- Ni7O24P6 (space group C2/m): r²SCAN+U mean Bader charge (Ni) 1.49 e, mean Bader charge (P) 3.86 e, mean Bader charge (O) -1.40 e